In₂AlP₃ in I4̄m2 by HSE06 => theoretical E_gap 2.16 eV